Computed values

compound; space group; system; functional; calculated band gap [eV]
tetragonal YSc2N3; I4/mmm; -; PBE0; 1.67
tetragonal CaCd2; I4/mmm; -; LAK; 0.00
tetragonal Pb2TiSnO6; P4/mmm; -; HSE06; 3.09
monoclinic CoNiGeSi; Pm; under biaxial strain of +1% in the (001) plane; PBE; 0.00